Calculated properties

1. barium chromate in Cmcm, (001)-oriented surface, slab thickness = 4.0 Å: TASK ionization potential 6.88 eV
2. In3As2Sb in Cmc2_1, (010)-oriented surface, slab thickness = 11.4 Å: HISS+SOC ionization potential 5.24 eV
3. KBH4 in P42/nmc, (001) surface, 13.0 Å film: r²SCAN ionization potential 6.96 eV
4. InSb3Se6 in P21/m, (010) surface, 6.1 Å film: r²SCAN ionization potential 4.78 eV